Computed values

Q: What does DFT (PBEsol) give for Pt1 Rh2 Ru3 (P3m1)?
A: The incompressibility is 316 GPa.

Q: What does DFT (PBEsol) give for Al3 Sr2 Zn1 (R3̄m)?
A: The incompressibility is 50 GPa.

Q: What does DFT (PBEsol) give for B1 Ga5 P6 (Pmm2)?
A: The incompressibility is 93 GPa.

Task: estimate the PET-OMat-S (machine-learned potential) result for Ge2 Hf6 Ni1 (P6̄2m).
Answer: incompressibility 127 GPa

Task: estimate the DFT (PBEsol) result for half-Heusler ZrPtPb.
Answer: incompressibility 136 GPa

Task: estimate the PET-OMAD-S (machine-learned potential) result for ordered GaAs₀.₈Sb₀.₂ (I4̄m2).
Answer: incompressibility 59 GPa

Task: estimate the DFT (PBEsol) result for LaYRhNi (Amm2).
Answer: incompressibility 82 GPa

Task: estimate the r2SCAN meta-GGA result for As3 Ga6 N2 Sb1 (P1).
Answer: incompressibility 86 GPa

Task: estimate the DFT (PBEsol) result for Ag1 Bi1 Br6 Cs2 (Fm3̄m) (at a pressure of 1 GPa).
Answer: incompressibility 32 GPa
Experimentally, Ag1 Bi1 Br6 Cs2 (Fm-3m) at ambient pressure has a bulk modulus of 27.3 GPa.

Q: What does PET-OMAD-S+D3(BJ) (machine-learned potential) give for Br2 Mg2 Se1 (P3̄m1)?
A: The incompressibility is 34 GPa.

Task: estimate the DFT (PBEsol) result for Ba3 Ge1 N1 (Pm3̄m).
Answer: incompressibility 38 GPa

Task: estimate the DFT (PBEsol) result for Au1 Bi1 La1 Na1 (F4̄3m).
Answer: incompressibility 51 GPa